Calculated properties

[PBEsol ΔSCF on r²SCAN+rVV10 geometries] monoclinic HfO2(-111) hydroxylated to 2.3 bridged and 2.3 terminal OH groups/nm², surface Hf atom (bonded to 7 O, and to N of the adsorbate; 1.8 Å below the adsorbate-free surface's top heavy atom) beside intact adsorbed NH, surface concentration Γ = 0.76 nm⁻² (remark: its lab check passed, but had no case like this; less sure for a transition metal in a compound): binding energy offset of the hafnium 4f7/2 photoemission peak from the substrate's own peak = 0.10 eV